LAK on r²SCAN geometries predicts that an In atom (neighbours O at 2.10, 2.11, 2.14, 2.16, 2.31 and 2.37 Å; nearest metal In at 2.99 Å; 4.02 Å from the defect) at an O vacancy with one H 3.3 Å away (charge 0; as H on metal; the missing O was bonded to 2 In, 1 Ga and 1 Zn; the metals nearest to the vacant site are In at 1.9 Å, In at 2.0 Å, In at 2.6 Å, In at 2.8 Å and Ga at 3.4 Å) in In-Ga-Zn oxide (amorphous, 2:3:1 metal atomic ratio) (remark: a learned potential made the glass; this form is never the stable one in HSE06) has a net s spin on the atom (in its PAW sphere) of 0.002 electrons, a net p spin on the atom (in its PAW sphere) of 0.000 electrons and a net d spin on the atom (in its PAW sphere) of 0.000 electrons.